harmonic transition-state theory on rev-vdW-DF2 gives the reaction Rh(cod)(Cp)* + O* → Rh(Cp)* + cyclo[CH(O)CH2CH2CHCHCH2CH2CH]* on Rh(111) precovered with 5.1 O per nm² (1.57 nm² cell, cod: 1,5-cyclooctadiene) (remark: this method missed its lab check on clean surfaces' barriers; the barrier may be too high, as the path starts above the reactants' lowest state; only an estimate, as no saddle converged; may be too fast, as any rise to the separated fragments isn't counted) a log10 k_fwd (s⁻¹ per site, unit coverages) at 200 °C of -19.5, a log10 k_fwd (s⁻¹ per site, unit coverages) at 300 °C of -13.9 and a log10 k_fwd (s⁻¹ per site, unit coverages) at 400 °C of -9.9.